Calculated properties

Ca3Zn9In2Ga in Fmm2
functional: BEEF-vdW
remark: doubtful: it includes the strain energy of another functional's geometry
energy of mixing ΔE_mix (reference states: CaZn3Ga and CaZn3In, both in space group I4mm): 3.131 meV/atom